{"compound": "Si diffusion step along Si⁰–Si³⁺–O in SiO2/Si(001) interface model A (entry 37, d(Si–Si) = 2.33 Å, ∠Si–O–Si = 143°) at strain ε = +3.0%", "method": "PET-MAD (a learned potential)", "E_form vs. the atom in crystalline Si [eV]": 2.89, "energy difference for the hop (final minus initial) [eV]": 2.09}